{"compound": "paradamite (Zn2(AsO4)(OH))", "method": "GW (G₀W₀@r2SCAN)", "calculated E_g [eV]": 5.43}
{"compound": "SbAs3O6", "space_group": "P4_332", "method": "r2SCAN+rVV10", "bulk modulus B [GPa]": 18}
{"compound": "scheelite cerium(IV) germanate", "method": "DFT-r2SCAN", "G-modulus [GPa]": 66, "elastic modulus (E) [GPa]": 177}
{"compound": "(0001) Ti5Si surface", "space_group": "R32", "method": "DFT-r2SCAN", "surface formation energy [J/m2]": 2.19}
{"compound": "ThNi2Si2", "space_group": "I4/mmm", "system": "(112) surface, sites: 2", "method": "RPA, on RPBE's structures", "CO adsorption energy (RPA) [eV]": -1.21}
{"compound": "ZnAl2GeAs4", "space_group": "Cmc2_1", "system": "start: r²SCAN", "method": "G₀W₀@r2SCAN", "minimum direct G0W0 band gap (r2SCAN starting point) [eV]": 1.16, "ΔE_g (direct minus fundamental, G0W0 from r²SCAN) [eV]": 0.12}
{"compound": "Cu2Mg2(SO4)3", "space_group": "Pbcn", "method": "DFT-r2SCAN", "formation energy from the elements [eV per atom]": -1.68}
{"compound": "Ta4Rh7Pt9", "space_group": "P4/mmm", "method": "DFT-r2SCAN", "remark": "the magnetic order is undecided", "net magnetic moment μ [μ_B/atom]": 0.02}